First-principles data

1. amorphous InGaZnO₄ with a low mass density of 5.24 g cm⁻³, O atom (bonded to 1 Ga and 3 Zn; 3.51 Å from the defect) at an O vacancy (charge 0; the missing O was bonded to 2 In and 2 Zn; nearest metals In at 1.5 Å, Zn at 2.3 Å, In at 2.3 Å, Zn at 3.3 Å and Ga at 3.4 Å): LAK on r²SCAN geometries (remark: such values missed their lab check; a learned potential made the glass) electric quadrupole coupling constant C_Q of the O-17 nucleus -3.03 MHz
2. ligand exchange between ZrCl₄ and SiH₃N(CH₃)₂ to give Zr(N(CH₃)₂)Cl₃ and SiH₃Cl in the gas phase: ωB97M-V//ωB97X-D3(BJ) (remark: not checked against measurements) ΔH_r(T = 298 K) 17.2 kJ/mol, reaction Gibbs free energy (T = 100 °C, p = 1 bar) 16.0 kJ/mol, reaction Gibbs free energy (T = 200 °C, p = 1 bar) 16.1 kJ/mol, reaction Gibbs free energy (T = 300 °C, p = 1 bar) 16.2 kJ/mol, reaction Gibbs free energy (T = 400 °C, p = 1 bar) 16.4 kJ/mol
3. InP (F-43m), under a constant hydrostatic tension of 2 GPa, in tension along [100], other stresses relaxed, stress and strain counted from the hydrostatic state: r²SCAN min. phonon freq. (30% tensile strain, small-supercell q-points, excl. Γ acoustic modes, imaginary if < 0) 1.53 THz
4. β-Si₃N₄(0001) with 6.0 × 10¹⁴ NH₂/cm² and 6.0 × 10¹⁴ NH/cm², etch step (*N)2(*NH)Ge(NH2) + HF(g) + H2O(g) → (*N)2(*NH)GeF + H2O(g) + NH3(g) (HF replacing NH2, with H2O as the proton's relay; Ge in place of the reacting Si atom), lateral cell size: 1.50 nm²: transition-state theory on RPBE//r²SCAN+rVV10 (remark: r2SCAN+rVV10 missed its lab check on barriers) base-10 logarithm of the first-order rate constant in s⁻¹ for reaction of the adsorbed reactant at 25 °C -5.6, base-10 logarithm of the first-order rate constant in s⁻¹ for reaction of the adsorbed reactant at 250 °C 2.0, base-10 logarithm of the first-order rate constant in s⁻¹ for reaction of the adsorbed reactant at 600 °C 6.1
5. cobalt disilicide (CoSi₂) (No. 225), Co-site Ar (Ar(Co)): PBEsol (remark: not checked against measurements) relative formation energy of Ar (most stable site = 0) under extreme Co-rich conditions, at which a native defect forms at no energy cost 0.00 eV, relative formation energy of Ar (most stable site = 0) under extreme Si-rich conditions, at which a native defect forms at no energy cost 0.00 eV, ΔE_f relative to the most stable Ar site (midpoint chemical potentials) 0.00 eV
6. gas-phase reaction Al(CH3CH(CH3)O)(CH3)2 + SiH(OSiH3)3 → Al(Si(OSiH3)3)(CH3)2 + CH3CH(CH3)OH, second reactant: a molecular model of a hydride; surface modeled: silica: ωB97X-D3(BJ) length of the reacting Al–O bond in the first reactant 1.70 Å, MBO of the reacting Al–O bond in reactant 1 1.14, Hirshfeld atomic charge on aluminum in reactant 1 0.61 e, internuclear distance of the reacting H–Si bond in the second reactant 1.47 Å, H–Si Mayer bond order in the second reactant (reacting bond) 0.97
7. gas-phase dissociative electron attachment e⁻ + Mo(allyl)(CO) → Mo(allyl)⁻ + CO: B2GP-PLYP-D3(BJ)//ωB97X-D3(BJ) (remark: not checked against measurements; a ground state's spin is unsure; spin-contaminated) 0 K thermochemical limit for the reaction 1.22 eV
8. Hf-substituted perovskite CaTiO₃ (1 Hf on Ti sites per 8 formula units), stress-free, space group P1, pseudocubic axes a ≤ b ≤ c, single domain at 0 K and fixed strain: PBEsol (remark: the same calculation in r2SCAN+rVV10 missed its lab check; functionals disagree on how polar it is; the cell is polar, so this may be a frozen ferroelectric's response; r2SCAN+rVV10 overestimates undoped CaTiO3's permittivity) minimum principal static relative permittivity 114, second-largest principal static dielectric constant 123, max. principal static k-value 173